Simulation summary

crystal, space group, system, theory, remark, "lowest resonance frequency of phonon scattering from scattering phase shifts, sharp and broad resonances alike [THz]"
4H-SiC, -, "point defect Sb_{C}, polytype: 4H, site: C (hexagonal), charge: +1 e", r2SCAN + T-matrix, not checked against measurements; the defect's scattering is probably a little low; a charged defect's resonance can depend on the cell's size, 4.2
wurtzite AlN, P63mc, "Co on Al's site, neutral, 4 unpaired electrons", HSE06 (partly with r2SCAN force constants) + T-matrix, not checked against measurements; leaves out scattering by the defect's spin or reorientation, 4.9
cubic BN, -, "point defect As_{N}, net charge +2 e", HSE06 (partly with r2SCAN force constants) + T-matrix, "not checked against measurements; the defect's scattering is probably a little low; a charged defect's resonance can depend on the cell's size; rough, as its electronic state depends on the k-points; the force constants are rough", 6.4
wurtzite ZnO, P63mc, "F on O's site, charge +1", PBEsol (partly with r2SCAN force constants) + T-matrix, not checked against measurements; the defect's scattering is probably a little low; a charged defect's resonance can depend on the cell's size, 5.4
bixbyite In2O3, Ia-3, "point defect Li_{In}, In(C2) site, q = -2", PBEsol (partly with r2SCAN force constants) + T-matrix, "not checked against measurements; the defect's scattering is probably a little low; a charged defect's resonance can depend on the cell's size; the change in the bonds probably reaches beyond the atoms calculated; rough, as an atom is too loosely held to be harmonic", 4.6
alpha-Ga2O3, R-3c, "point defect N_{O}, relaxed off-site N, interstitial–vacancy-like configuration, defect charge +5", PBEsol (partly with r2SCAN force constants) + T-matrix, not checked against measurements; the defect's scattering is probably a little low; a charged defect's resonance can depend on the cell's size, 2.6
tetragonal rutile SnO2, -, "point defect Hf_{Sn}, uncharged", PBEsol (partly with r2SCAN force constants) + T-matrix, not checked against measurements, 2.3
zinc-blende GeSi, F-43m, "Ca on Ge's site, ordered model, charge -2, Ca relaxed off the site", r2SCAN + T-matrix, "not checked against measurements; the real, disordered material conducts heat much less well; rough, as an atom is too loosely held to be harmonic", 1.7
alpha-Al2O3, R-3c, "point defect Nb_{Al}, net charge +2 e", HSE06 (partly with r2SCAN force constants) + T-matrix, not checked against measurements; the defect's scattering is probably a little low; a charged defect's resonance can depend on the cell's size, 4.5
cubic BAs, -, "point defect Na_{i}, net charge +1 e", PBEsol (partly with r2SCAN force constants) + T-matrix, not checked against measurements, 7.7
Si-I, -, "point defect S_{Si}, uncharged", HSE06 (partly with r2SCAN force constants) + T-matrix, "not checked against measurements; rough, as its electronic state depends on the k-points; the force constants are rough", 2.7
cubic GaSb, -, "point defect Si_{Sb}, net charge -1 e", PBEsol (partly with r2SCAN force constants) + T-matrix, not checked against measurements; the defect's scattering is probably a little low; a charged defect's resonance can depend on the cell's size; the host's gap nearly or wholly closes in this functional, 2.4
cubic C, Fd-3m, "point defect La_{C}, net charge -1 e", HSE06 (partly with r2SCAN force constants) + T-matrix, "not checked against measurements; from a small supercell, whose images affect the defect strongly", 4.3
zinc-blende GaAs, F-43m, "Cl on As's site, neutral, Cl relaxed off the site", HSE06 (partly with r2SCAN force constants) + T-matrix, "not checked against measurements; rough, as an atom is too loosely held to be harmonic", 1.0
wurtzite BeO, -, "point defect P_{O}, net charge -1 e", HSE06 (partly with r2SCAN force constants) + T-matrix, not checked against measurements; the defect's scattering is probably a little low; a charged defect's resonance can depend on the cell's size; the change in the bonds probably reaches beyond the atoms calculated, 7.8
rhombohedral ZnInGaO4, R3m, "point defect Mg_{Zn}, ordered host, defect in charge state 0", HSE06 (partly with r2SCAN force constants) + T-matrix, "not checked against measurements; the real, disordered material conducts heat much less well", 4.9
wurtzite GaN, -, "point defect Li_{Ga}, net charge -2 e", PBEsol (partly with r2SCAN force constants) + T-matrix, not checked against measurements; the defect's scattering is probably a little low; a charged defect's resonance can depend on the cell's size, 7.5
monoclinic ZrO2, -, "point defect Sn_{Zr}, uncharged", HSE06 (partly with r2SCAN force constants) + T-matrix, not checked against measurements; the host's anharmonic force constants fit less well than usual, 6.8
B3 AlAs, -, "point defect H_{i}, net charge +1 e", PBEsol (partly with r2SCAN force constants) + T-matrix, "not checked against measurements; the defect's scattering is probably a little low; a charged defect's resonance can depend on the cell's size; rough, as an atom is too loosely held to be harmonic", 0.62
zinc-blende GaP, F-43m, "point defect B_{i}, net charge +1 e", HSE06 (partly with r2SCAN force constants) + T-matrix, "not checked against measurements; the defect's scattering is probably a little low; a charged defect's resonance can depend on the cell's size; from a small supercell, whose images affect the defect strongly", 1.6
zinc-blende BP, -, "point defect Sn_{B}, net charge +1 e", HSE06 (partly with r2SCAN force constants) + T-matrix, "not checked against measurements; from a small supercell, whose images affect the defect strongly", 3.7
Ge-I, -, "point defect Co_{i}, q = +1, spin state 2S = 2", PBEsol (partly with r2SCAN force constants) + T-matrix, not checked against measurements; leaves out scattering by the defect's spin or reorientation; the host's gap nearly or wholly closes in this functional; sensitive to a small gap between the defect's levels, 1.6
rock-salt MgO, -, "point defect Er_{Mg}, net charge +1 e", PBEsol (partly with r2SCAN force constants) + T-matrix, not checked against measurements; the defect's scattering is probably a little low; a charged defect's resonance can depend on the cell's size, 3.9
B3 AlP, -, "point defect La_{Al}, uncharged", PBEsol (partly with r2SCAN force constants) + T-matrix, "not checked against measurements; from a small supercell, whose images affect the defect strongly", 1.1